DFT results

- reaction Mo(C6H6)2* + O* → Mo(cyclo[CCHCHCHCHCH])(C6H6)* + OH* on Mo(321): RPBE//rev-vdW-DF2 activation barrier with respect to the separately adsorbed reactants 2.10 eV
- elementary step Ir(CH2CHCH2)(CO)3* + O* → Ir(CO)3* + CH2CH(CH2)O* on Ir(211): r2SCAN+rVV10//rev-vdW-DF2 (remark: the same calculation in rev-vdW-DF2 missed its lab check; the barrier may be far too high, as the path may not begin at the reactant's lowest pose; only an estimate, as no saddle converged; further bonds break past the saddle) activation barrier with respect to the separately adsorbed reactants 1.53 eV
- reaction Ru(PhEt)(chd)* + O* → Ru(cyclo[CH2CHCHCHCHCH])(PhEt)* + OH* on Ru(10-15), PhEt: ethylbenzene, chd: 1,3-cyclohexadiene: RPBE//rev-vdW-DF2 (remark: a bond is so stretched that an adsorbate may be little more than its pieces; the barrier may be far too high, as the path may not begin at the reactant's lowest pose) activation barrier with respect to the separately adsorbed reactants 1.84 eV
- the reaction Me-amd* + O* → CH3NC(CH3)NCH2* + OH* on Ni(111), Me-amd: N,N'-dimethylacetamidinate: rev-vdW-DF2 (remark: this method missed its lab check) activation barrier with respect to the separately adsorbed reactants 1.16 eV
- *WF6 + *SiCl3 → *WF5 + *SiCl3F on Si-terminated tetragonal-phase WSi2(112): rev-vdW-DF2 (remark: this method missed its lab check; a much lower path may exist; further bonds break past the saddle) activation barrier with respect to the separately adsorbed reactants 1.67 eV
- elementary step NH3(ads) + O(ads) → NH2(ads) + OH(ads) on the Al-terminated (110) surface of Al3Ti: r2SCAN+rVV10//rev-vdW-DF2 (remark: the same calculation in rev-vdW-DF2 missed its lab check; the barrier may be too low, as DFT didn't follow the whole path) activation barrier with respect to the separately adsorbed reactants 1.17 eV
- reaction Al(CH3)2Cl2* + CoCl* → Al(CH3)Cl2* + Co(CH3)Cl* on the Al/Co-terminated CoAl(110) surface: rev-vdW-DF2 (remark: this method missed its lab check; a bond is so stretched that an adsorbate may be little more than its pieces; a pose with a barely broken bond is lower; the program warned about an electronic state; further bonds break past the saddle) activation barrier with respect to the separately adsorbed reactants 0.73 eV
- elementary step CHCHCHCHCHO* + O* → CHCHCHCCHO* + OH* on Cu(111): r2SCAN+rVV10//rev-vdW-DF2 (remark: the same calculation in rev-vdW-DF2 missed its lab check) activation barrier with respect to the separately adsorbed reactants 1.15 eV